Simulation summary

Compound  System  Method  Remark  Result
the reaction Cu(CH3C(O)CHC(CH2)O)(P(CH3)3)* → Cu(P(CH3)3)* + CH3C(O)CHC(CH2)O* on Al/Cu-terminated θ-CuAl2(101)  -  RPBE//rev-vdW-DF2  the saddle has no imaginary mode on a rigid slab; DFT didn't follow the whole path; an earlier saddle may be higher  activation barrier relative to the adsorbed reactant 0.02 eV
reaction H2* → 2 H* on Al-terminated RuAl(100) precovered with 7.4 CH3 per nm²  simulation cell of 1.07 nm² in the surface plane  r²SCAN+rVV10//rev-vdW-DF2  the same calculation in rev-vdW-DF2 missed its lab check on clean surfaces' barriers; a stray imaginary mode, so a lower structure may lie near  activation barrier relative to the adsorbed reactant 0.92 eV
the reaction Ru(CH3)Cp(CO)2* → Ru(CH3)(CO)2* + (Cp)* on Ru(0001) precovered with 6.3 CH3 per nm²  1.59 nm² cell  optB88-vdW//rev-vdW-DF2  the same calculation in rev-vdW-DF2 missed its lab check on clean surfaces' barriers; the layer rearranges into a higher form than its reference, and a lower one may exist; the search may have missed a lower arrangement of the layer; a lower path may have been missed; only an estimate, as no saddle converged  activation barrier relative to the adsorbed reactant 1.88 eV; energy of the activated complex relative to the reactant in the gas phase 0.50 eV
surface reaction CH3CH2OH(ads) → CH3CHOH(ads) + H(ads) on Cp-covered Rh(111) (1.9 Cp nm⁻²)  simulation cell of 1.57 nm² in the surface plane  rev-vdW-DF2  this method missed its lab check on clean surfaces' barriers  activation barrier relative to the adsorbed reactant 0.62 eV; transition-state energy relative to the separately adsorbed products 0.73 eV
NH3(ads) → NH2(ads) + H(ads) on Mo(110) at an I precoverage of 6.2 nm⁻²  simulation cell of 1.12 nm² in the surface plane  r²SCAN+rVV10//rev-vdW-DF2  the same calculation in rev-vdW-DF2 missed its lab check on clean surfaces' barriers  activation barrier relative to the adsorbed reactant 1.05 eV; transition-state energy relative to the separately adsorbed products 1.67 eV; ΔΔE_TS (covered − clean, each vs. gas phase) 0.53 eV
the reaction IrCp(CO)2* → Ir(cyclo[CCHCHCHCH])(CO)2* + H* on Ir(211) precovered with 7.7 CO per nm²  1.82 nm² cell  RPBE//rev-vdW-DF2  an adsorbate's ring lies on the surface, and has nearly left its metal; an adsorbed state may be short-lived; the reactant is unbound in this method, so this means little  activation barrier relative to the adsorbed reactant 0.87 eV